formula; case; functional; remark; result
amorphous HfO2 with 6.7×10¹⁴ OH/cm²; "reaction O-H* + HfCl4 → O-HfCl3* + HCl at a full inhibitor layer of ethanol (bound by EtOH + OH* → C2H5O* + H2O; 5.9 per nm²), cell footprint 1.19 nm², gas pressure set to 10 Pa"; transition-state theory on ωB97M-V//r2SCAN+rVV10; "not checked against measurements; one patch of a glass that a learned potential made; with estimated vibrations"; log10 of the surface reaction rate constant relative to the adsorbed state, k in s⁻¹, T = 250 °C 0.8
Si; substitutional tellurium atom (Te_Si), charge +1, spin 1/2, about Td symmetry, nucleus: Si with 4 Si at 2.35 to 2.36 Å, 3.87 Å from the atom with the most spin, mean of 12 alike; PBEsol on HSE06 geometries; "probably depends on the cell's size; sensitive to the k-mesh"; spin-up minus spin-down electron count in the atom's Voronoi cell 0.008 electrons
α-cristobalite SiO2(101) surface with 4.9 single silanol groups per nm²; Zr atom (bonded to 4 Br, and to 2 O of the surface) of intact adsorbed ZrBr4, adsorbed at an areal density of 0.61/nm²; r2SCAN+rVV10; -; "shortest Zr-Br bond distance 2.47 Å; longest Zr–Br bond 2.58 Å; length of the shortest bond from zirconium to surface oxygen 2.33 Å; d_max(Zr–O) to the surface 2.59 Å; height h above the top non-H atom of the adsorbate-free slab 1.3 Å"
a-InGaZnO4 (cooling rate 270 K/ps); "O atom (bonded to 3 In and 1 Zn; 2.78 Å from the defect) at interstitial H (charge +1; as a hydroxyl; nearest metals In at 2.5 Å, Zn at 2.5 Å, Zn at 2.7 Å, Zn at 2.7 Å and In at 2.7 Å)"; HSE06 on r2SCAN geometries; "such values missed their lab check; a learned potential made the glass"; nuclear quadrupole coupling constant C_Q of ¹⁷O 2.82 MHz
bare Ru(0001); "reaction HfCp(NMe2)3 → Hf(C5H5)(NMe2)2* + NMe2* (HfCp(NMe2)3 = (cyclopentadienyl)tris(dimethylamido)hafnium) at a full inhibitor layer of aniline (bound by aniline → C6H6N* + ½ H2; 1.9 per nm²), 1.57 nm² cell"; optB88-vdW//r2SCAN+rVV10; "not checked against measurements; an unconfirmed saddle"; "ΔE_TS (vs. separated reactants) 1.26 eV; reaction barrier from the adsorbed state 2.50 eV; TS energy on the inhibited surface relative to that on the uninhibited surface, each at its best site 2.97 eV"